Computed values

Within r²SCAN0, monoclinic MoO2 (P21/c) (no spin) is found to have a theoretical smallest direct gap of 1.26 eV and a density ρ of 6.62 g cm⁻³. Measurements on MoO2 (P21/c) find a density of 6.47 g/cm³ (given as specific gravity).

Nb7 O32 P1 Si8 (Fmm2) was studied in r2SCAN meta-GGA (remark: the magnetic order is undecided), where its maximum atomic magnetic moment μ$_{max}$ equals 0.54 Bohr magnetons, its μ_0M_s equals 0.05 T and its energy advantage of parallel spin alignment over the best alternative arrangement equals -2 meV per magnetic atom.

Fe1 Pd5 (Cmmm) was studied in r2SCAN meta-GGA, where its formation energy per atom equals -0.14 eV per atom.

Within DFT-LDA, Y4AsTe3 (Cmmm) (compare: mixture) is found to have a volume in the local-density approximation of 26.43 Å³/atom and an energy of formation ΔE$_f$ (DFT-LDA) of -1.519 eV per atom.